DFT (r2SCAN) predicts that a (110) slab of AuNi2Pt3 (P4/mmm) (t_film = 7.7 Å) (remark: doubtful) has a work function Φ of 5.2 eV. DFT (PBEsol) predicts that a (100) slab of Fe3Mn2 (C2/m) (t_film = 5.7 Å) has a work function Φ of 4.1 eV. hybrid DFT (HSE06) predicts that a (110) slab of ZnNi2Sc (P4/mmm) (t_film = 6.6 Å) has a work function Φ of 4.1 eV. DFT (r2SCAN) gives a (11-20) slab of Al3CuY2 (P3m1) (t_film = 4.4 Å) a work function Φ of 3.5 eV. optB88-vdW predicts that a film with its surfaces parallel to the (010) planes of AlZnZr2 (around 8 Å in thickness, indices relative to the ordered structure's axes) has a work function Φ of 3.0 eV. r2SCAN+D3(BJ)-ATM gives a (110) slab of ZnRh2Ge (Fm-3m) (t_film = 4.2 Å) a work function Φ of 4.8 eV. DFT (PBEsol) predicts that a (100) slab of Cu9Ag (C2/m) (t_film = 8.1 Å) has a work function Φ of 4.4 eV. HISS+SOC predicts that a (100) slab of ZrCo2Ge2 (I4/mmm) (t_film = 3.8 Å) has a work function Φ of 4.2 eV. r2SCAN+SOC gives the (11-20) surface of Ta2NbWC2 (P3m1) (6.2 Å film) a work function Φ of 3.6 eV. hybrid DFT (HSE06) predicts that a (110) slab of Rh5Mg4Ge (P4/mmm) (t_film = 8.6 Å) has a work function Φ of 4.3 eV. DFT (PBEsol) predicts that the (100) surface of BaNiRuGe2 (I-4m2) (8.1 Å film) has a work function Φ of 3.5 eV. DFT (PBEsol) gives a (110) slab of Bi2In6Au (P2/m) (t_film = 7.6 Å) a work function Φ of 4.0 eV. DFT (PBEsol) predicts that a (100) slab of Co5Fe2Si (Pbam) (t_film = 9.6 Å) has a work function Φ of 4.3 eV. DFT (PBEsol) gives the (110) surface of Ba5Ga2Bi5 (C2/m) (9.0 Å film) a work function Φ of 2.9 eV. DFT (PBEsol) predicts that a (001) slab of Ni4Pd (C2/m) (t_film = 5.3 Å) has a work function Φ of 4.7 eV. DFT (PBEsol) gives a (010) slab of In5Ge (Cmmm) (t_film = 8.2 Å) a work function Φ of 4.0 eV.